Calculated properties

PtTeS on PtTe2 by r2SCAN+rVV10 (remark: unreliable, as it has next to no gap) -> interface dipole barrier 0.865 eV
Sr3CaAu2 in C2/m by r2SCAN meta-GGA -> net magnetic moment μ 0.01 Bohr magnetons per atom
SrAuZn3 in I4mm, 197Au Mössbauer spectrum by r2SCAN meta-GGA -> Au Mössbauer ΔE_Q -0.98 mm/s, electric field gradient (EFG) V_zz at gold nuclei -9.26 ×10²¹ V/m², EFG asymmetry parameter η at the Au site 0.00
ScV2Pt9 in P4/mmm by r2SCAN with spin–orbit coupling -> magnetocrystalline anisotropy K 0.82 MJ/m³, magnetocrystalline anisotropy (MCA) 0.47 meV per magnetic atom
lithium hydrogen selenite in P212121 by r2SCAN meta-GGA -> Frohlich constant for electrons 5.93, hole–LO-phonon Fröhlich coupling α_h 6.68
Mg13In3 in Amm2 by r2SCAN meta-GGA -> mean Bader charge on magnesium atoms 0.51 e
LaMgAu2Zn in I-4m2, gold-197 Mössbauer spectra by r2SCAN meta-GGA -> Au Mössbauer ΔE_Q -1.83 mm/s, electric field gradient (EFG) V_zz at gold nuclei -16.6 ×10²¹ V/m², EFG asymmetry parameter η at the Au site 0.48
CaMn5O7 in P21/m by r2SCAN+U -> mean Bader charge on calcium atoms 1.57 e, mean Bader charge on manganese atoms 1.60 e, mean Bader charge on oxygen atoms -1.37 e
amorphous Fe41B23Co23Zr13 by r2SCAN meta-GGA (remark: a learned potential made the glass; the density missed its lab check) -> mean coordination by solid-angle shells 11.880, mean bond length by solid-angle shells 2.521 Å
Mg2Pt2Al in Immm by r2SCAN meta-GGA -> visible light transmittance of a 10 nm film 45 %
VRhSi in Pnma by r2SCAN meta-GGA -> paramagnetic Curie–Weiss temperature -602 K
LaNb3O9 in P21/m, p-type carriers by HSE06 with spin–orbit coupling (remark: The holes are so heavy that they may hop rather than move in bands, which the calculation assumes) -> peak τ-scaled power factor σS²/τ at 300 K 18 ×10¹⁰ W/(m K² s), peak τ-scaled power factor σS²/τ at 600 K 25 ×10¹⁰ W/(m K² s), peak τ-scaled power factor σS²/τ at 900 K 27 ×10¹⁰ W/(m K² s)
Ta2NiSe7 in C2/m, negative charge carriers (e⁻) by r2SCAN with spin–orbit coupling (remark: The undoped crystal's own electrons and holes change the coefficient by 10 μV/K or more up to 10²⁰ per cm³ at 300 K, up to 10²⁰ at 600 K and up to 10²¹ at 900 K, and the second set's often at heavier doping and lower temperature too. Those values, of which some even have their sign reversed, hang on the overlap, and on giving electrons and holes the same relaxation time. r2SCAN can close a real gap. HSE06 gives these bands no gap) -> peak τ-scaled power factor σS²/τ at 900 K 3.1 ×10¹⁰ W/(m K² s)
non-crystalline Ta2O5, Ag atom occupying a Ta site (Ag_Ta), site average by HSE06 hybrid DFT (remark: this method missed its lab check; a learned potential made the glass; only 3 of 6 sites gave a value) -> vertical CTL (-2 → -3) vs. VBM 3.50 eV, vertical trap depth below the conduction band edge for q = -2 → -3 1.43 eV
Ca(PF6)F in P-1, temperature: 300 K by r2SCAN meta-GGA -> phonon thermal conductivity along the a axis 2.4 W/m-K, κ_ph ∥ b 1.5 W/m-K, κ_L along c 1.4 W/m-K
Na2Sb4O7 in C2/c, vanadium atom occupying a Sb lattice site, 8f site at (0.21, 0.43, 0.28) by r2SCAN with HSE06 band edges -> charge-state transition level (0/+) referenced to the VBM 2.47 eV, charge-state transition level (0/+) under the CBM 1.57 eV, charge-state transition level (-/0) referenced to the VBM 3.29 eV, charge-state transition level (-/0) under the CBM 0.74 eV
LiZnSb in F-43m by HSE06 with spin–orbit coupling -> undoped Seebeck coefficient at 600 K 100 μV K⁻¹
Fr2MnCl4 in I4/mmm by r2SCAN with spin–orbit coupling -> orbital moment of Mn for c-axis magnetisation 0.005 μB, Mn orbital moment for magnetization along [110] 0.005 μB
Ge3As2P in C2/m by r2SCAN with spin–orbit coupling (remark: The undoped crystal's own electrons and holes change the coefficient by 10 μV/K or more up to 10¹⁸ per cm³ at 600 K and up to 10¹⁹ at 900 K, and the second set's often at heavier doping and lower temperature too. Those values hang on the gap, and on giving electrons and holes the same relaxation time. r2SCAN usually makes a gap too narrow. HSE06 gives these bands a gap of 0.98 eV) -> σ_3/τ (undoped, 300 K) 4.2e-06 ×10¹⁸ per Ω m s
tin(IV) pyrophosphate in P21/c by r2SCAN meta-GGA -> Sn root mean square displacement (1D RMSD) at 0 K 0.032 Å, P root mean square displacement (1D RMSD) at 0 K 0.039 Å, O root mean square displacement (1D RMSD) at 0 K 0.059 Å
V2CoAl in I4/mmm by r2SCAN with spin–orbit coupling -> magnetocrystalline anisotropy K 0.012 MJ/m³, magnetocrystalline anisotropy (MCA) 0.0037 meV per magnetic atom
CaMgAuAl in C2/m, gold-197 Mössbauer spectra by r2SCAN meta-GGA -> Au Mössbauer ΔE_Q 1.62 mm/s, electric field gradient (EFG) V_zz at gold nuclei 14.3 ×10²¹ V/m², EFG asymmetry parameter η at the Au site 0.65
cubic Ge(100) deposited on tetragonal Si3Ge(110) [diamond structure (100)], coincidence cell 2 by r2SCAN+rVV10 (remark: not checked against measurements) -> valence band step from Si3Ge to Ge 0.48 eV, conduction band step from Si3Ge to Ge 0.38 eV
Ca2Ir2B in Immm by r2SCAN meta-GGA -> electric field gradient (EFG) V_zz at iridium nuclei 30.7 ×10²¹ V/m², EFG asymmetry parameter η at the Ir site 0.96